DFT results

| Compound | Space group | Method | Remark | Result |
|---|---|---|---|---|
| tetragonal Na$_2$AgAsSe$_4$ | I-4, no. 82 | r²SCAN | without LO-TO splitting | highest-frequency Γ mode without LO–TO splitting 280 cm^-1 |
| Ag2ZnGeSe2S2 | C2 | HSE | - | hole effective mass m$_h$* harmonically averaged over directions 0.378 mₑ; energy relative to the composition-weighted average of Ag$_2$ZnGeS$_4$ and Ag$_2$ZnGeSe$_4$ in their I-42m forms 2.477 meV/atom |